Calculated properties

Task: estimate the LDA result for Sn4GeSi3 (R3m, no. 160) (remark: doubtful).
Answer: electronic density of states near the Fermi level (within about 0.2 eV) 0.165 states/eV per atom

Q: What does GGA-PBEsol give for In4GaAs4Sb (I-4m2, no. 119) (+1.5% isotropic strain within the (001) plane)?
A: The E_strain is 2.835 meV atom⁻¹ and the mean in-plane normal stress in the tension-positive convention is 1.055 GPa.

Task: estimate the SCAN result for GaP (gallium phosphide) (P-6m2, no. 187) (remark: doubtful: it includes the strain energy of another functional's geometry).
Answer: total energy per atom referenced to the zinc-blende (B3) structure 617.2 meV atom⁻¹

Q: What does r²SCAN give for HgZn2CdSSe3 (Cm, no. 8)?
A: The volume is 24.9 A^3/atom.

Q: What does rVV10 give for HgGaBr4 (P-1, no. 2) (P = 4.5 GPa)?
A: The calculated direct gap Eg,dir is 2.058 eV.

Q: What does r2SCAN+D4 give for Bi2Se3 (bismuth selenide) (R-3c, no. 167)?
A: The frequency of the lowest Γ-point optical mode (negative values denote imaginary frequencies) is 30.88 cm⁻¹.

Task: estimate the r²SCAN result for In2AlGaS4 (P1).
Answer: aggregate shear-wave velocity VS 2.434 km/s and Debye temperature ΘD from the average sound velocity 278.1 K

Q: What does GGA-PBEsol give for CdZn3Te4 (Pmm2) (remark: without LO-TO splitting)?
A: The highest-frequency Γ mode without LO–TO splitting is 186 cm⁻¹.

Task: estimate the r²SCAN result for Nb2WAl (Fm-3m, no. 225).
Answer: electronic density of states near the Fermi level (within about 0.2 eV) 1.063 states/eV per atom, average Fermi velocity 2.832 10⁵ m/s, Drude plasma energy ħω_p averaged over directions 4.432 eV and ρ0λ averaged over transport directions 8.650 10⁻¹⁶ Ω m²

Task: estimate the GGA-PBEsol result for RhZn2Al6 (P-62m, no. 189) (remark: doubtful).
Answer: electronic density of states near the Fermi level (within about 0.2 eV) 0.365 states/eV per atom

Q: What does GGA-PBEsol give for NiSn2 (R-3m, no. 166) (at the lattice parameters of AuSn2) (remark: without LO-TO splitting)?
A: The highest-frequency Γ mode without LO–TO splitting is 93 cm⁻¹.

Task: estimate the SevenNet-0 (machine-learned potential) result for LiSrCuClF5 (P1, no. 1).
Answer: volume 14.8 A^3/atom

Q: What does MN15-L give for ZrRu2Sb (P4/mmm, no. 123)?
A: The electronic density of states near the Fermi level (within about 0.2 eV) is 0.369 states/eV per atom and the average Fermi velocity is 4.498 10⁵ m/s.

Task: estimate the HSE06+BSE result for SrN6 (Fddd, no. 70) (P = 7.5 GPa).
Answer: binding energy of the lowest zero-momentum exciton 1.780 eV and refractive index n at 589 nm with electron-hole interaction 1.873

Task: estimate the TPSS result for ZnCdGa4O8 (F-43m, no. 216) (remark: doubtful: it includes the strain energy of another functional's geometry).
Answer: mixing energy relative to ZnGa2O4 and CdGa2O4 in the Fd-3m structure 14.13 meV atom⁻¹

Q: What does rev-vdW-DF2 give for NaKInGaF6 (F-43m, no. 216)?
A: The volume is 14.9 A^3/atom.

Task: estimate the LDA result for CaBi2S3O (Cm, no. 8).
Answer: volume 23.8 A^3/atom

Q: What does r2SCAN0 give for GaAl7Sb8 (P3m1, no. 156)?
A: The calculated VBM–CBM gap is 2.06 eV.

Task: estimate the WC result for SnS2 (tin disulfide) (I-42d, no. 122).
Answer: calculated VBM–CBM gap 1.85 eV
In the lab, SnS2 (CdI2 type, berndtite, P-3m1) shows a band gap of 2.2 eV.

Q: What does CHGNet 0.3.0 (machine-learned potential) give for CrB-type scandium monosilicide (-3% [010] uniaxial strain)?
A: The E_strain is 3.969 meV atom⁻¹ and the σ_uniaxial (tensile > 0) is -1.926 GPa.

Task: estimate the r²SCAN result for Lu2TeS (R-3m, no. 166).
Answer: volume 23.1 A^3/atom

Q: What does r²SCAN give for Zr2N (Pnnm, no. 58)?
A: The a-axis length is 5.401 angstrom, the lattice constant b is 5.428 angstrom, the c is 3.303 angstrom, the crystallographic density Dx is 6.738 g/cm3, the avg. NN distance rNN is 2.270 angstrom and the average bond length from Zr to its 3 closest atoms is 2.271 angstrom.

Task: estimate the HISS result for HfAuCuIn (F-43m, no. 216) (at the lattice parameters of HfPdCuIn).
Answer: calculated VBM–CBM gap 0.00 eV

Q: What does HSE12 give for Zn2Ga2O5 (R3m, no. 160) (at the lattice parameters of Cd2Ga2O5)?
A: The calculated direct gap Eg,dir is 2.810 eV.